Calculated properties

HSE06 (relaxed in HSE06) gives a self-trapped hole center in the peroxide configuration (q = +2) in a low-density (5.24 g/cm³) a-InGaZnO4 model (on atoms within a few Å of an O site at the VBM, initially bonded to Ga (1.88 Å), Zn (1.94 Å) and In (2.01 Å)) (remark: a learned potential made the glass; not checked against measurements, and a related check on crystals missed; one site in one model) an effective correlation energy U of -0.66 eV. r2SCAN predicts that polar o-ZrO2 with 12.5% of the cations replaced by Ti (fully relaxed, one Zr28Ti4O64 SQS, lowest unconstrained polarization switching pathway found for 32 f.u.) (remark: not checked against measurements) has a switching barrier of 11.7 meV per formula unit. LAK on r²SCAN geometries predicts that an In atom (bonded to 6 O at 2.06 to 2.53 Å) in amorphous In-Ga-Zn oxide (In:Ga:Zn = 3:1:2) (defect-free, quenched sample 6) (remark: such values missed their lab check, which had only other elements; a learned potential made the glass) has a quadrupole coupling C_Q of ¹¹⁵In of -109 MHz. HISS predicts that O vacancy with added F near the amorphous SiO2/amorphous InGaZnO4 interface (model 2) (in the amorphous InGaZnO4, 1.2 Å away from interface 1) (remark: one site in one model; the defect moves or rebonds away from this site; a nearby site is lower; a lower structure may be missing; not checked against measurements) has a binding energy (positive if bound) relative to a free F atom (Fermi level at the VBM of amorphous InGaZnO4) of 1.82 eV and a binding energy (positive if bound) relative to a free F atom (Fermi level at mid-gap of amorphous InGaZnO4) of 3.60 eV.